Computed values

ordered KCl0.5Br0.5 (No. 123), at 1.5 GPa by DFT (PBE) => relative volume change -7.977 %
Ge4S2SeTe (No. 119), at 8 GPa by DFT (PBE) => relative volume change -10.54 %
NbTi2Mo3N6 (No. 156), at 5 GPa by DFT (PBE) => relative volume change -1.556 %
ReSTe (R3m), at 3 GPa by PBE+D3(BJ) => relative volume change -4.357 %
TaBi2SbO10 (No. 99), at 1.5 GPa by DFT (PBEsol) => relative volume change -1.997 %
Y2NF2Br (P-6m2), at 4.5 GPa by DFT-LDA => relative volume change -4.222 %
Eu4Ag3InAs4 (No. 187), at 1 GPa by DFT-LDA => relative volume change -1.677 %
Ni2AsBr (No. 187), at 5 GPa by DFT (PBEsol) => relative volume change -4.831 %
Hf3Nb3C4 (No. 156), at 8 GPa by DFT (r2SCAN) => relative volume change -3.927 %
ReSSe (No. 186), at 3 GPa by PBE+D3(BJ) => relative volume change -4.754 %
AlB5N5P (No. 156), at 8 GPa by PBE+D3(BJ) => relative volume change -16.19 %
ordered MgS0.5Se0.5 (No. 156), at 4 GPa by DFT (PBE) => relative volume change -6.727 %
Ca2Ni6P5 (No. 139), at 2 GPa by DFT (PBEsol) => relative volume change -1.330 %
GeSb2Se4 (No. 119), at 1.5 GPa by DFT (r2SCAN) => relative volume change -2.472 %
KLaSn2O6 (No. 123), at 2.5 GPa by DFT (r2SCAN) => relative volume change -1.426 %
Ag2InTaO5 (P4mm), at 10 GPa by DFT (r2SCAN) => relative volume change -8.111 %
rhombohedral ScCuO2, at 1.5 GPa by DFT (PBEsol) => relative volume change -1.036 %
SrNbO2Se (No. 123), at 15 GPa by DFT-LDA => relative volume change -9.004 %
Si3GeSn2 (No. 119), at 1 GPa by DFT (PBEsol) => relative volume change -1.425 %
CdZnSSe (P3m1), at 1 GPa by DFT (PBE) => relative volume change -1.768 %
α-GeTe (No. 160), at 6 GPa by DFT (PBEsol) => relative volume change -9.724 %
Cu2NI (No. 119), at 4 GPa by DFT-LDA => relative volume change -3.982 %
ZrTaCSi (R3m), at 3 GPa by DFT (PBE) => relative volume change -1.661 %
tetragonal LiH2N, at 2 GPa by DFT (PBEsol) => relative volume change -5.980 %
Ca2FeMoBi4 (No. 115), at 4.5 GPa by DFT (PBE) => relative volume change -7.767 %
CsLiPb2Cl6 (No. 123), at 4.5 GPa by DFT (PBE) => relative volume change -15.34 %
Cd2ZnTe3 (No. 119), at 3 GPa by DFT (PBEsol) => relative volume change -5.731 %
YCd4SbO4 (No. 123), at 5 GPa by DFT (PBE) => relative volume change -5.726 %
Sc2S2Se (No. 119), at 3 GPa by DFT-LDA => relative volume change -3.733 %
Li2Ag4O3 (No. 164), at 4 GPa by DFT (PBEsol) => relative volume change -4.899 %
Ti3Co3GeSi2 (No. 189), at 3 GPa by DFT (PBEsol) => relative volume change -1.474 %
AuGaSTe (No. 160), at 1 GPa by PBE+D3(BJ) => relative volume change -1.736 %